Simulation summary

Calculations on GaAlSb₂ (R3m) with GGA-PBE yield a G_Hill of 28.76 GPa, a Young's modulus (Voigt–Reuss–Hill average) of 71.57 GPa, a C11 of 89.66 GPa, a C12 of 27.71 GPa and a C13 of 22.54 GPa.
With MACE-MPA-0 (machine-learned potential), we obtain for Y2Pt2AsSb (R3m) (remark: without LO-TO splitting) a maximum zone-center phonon frequency (no LO-TO splitting) of 178 cm⁻¹.
With r2SCAN+rVV10, we obtain for WReS₂Se₂ (P3m1) a total DOS at the Fermi energy of 0.523 states/eV per atom.
Calculations on Sn₂GeSeTe₂ (P3m1) (+1% (0001) biaxial strain, out-of-plane dimension fixed) with DFT-LDA (remark: doubtful: the gap is so narrow that the bands may be inverted) yield a harmonic average of the effective mass of holes over crystal directions of 0.176 mₑ.
With GGA-PBEsol, we obtain for GePb₄C (Cm) an average first-shell bond length around the Pb site of 2.874 Å.
With MACE-MPA-0 (machine-learned potential), we obtain for BaCaHf₂O₆ (Fm3̄m) a v_L (polycrystal) of 6.343 km/s, a transverse elastic wave velocity in the polycrystal of 3.619 km/s and a Debye temperature derived from elastic moduli of 492.8 K.
Calculations on TiTa (Pmmn) with GGA-PBE (remark: doubtful) yield an avg. Fermi velocity v_F of 2.963 10⁵ m/s.
Calculations on AlSn₂N (P6₃/mmc) with WC yield a V/N of 18.7 Å3/atom.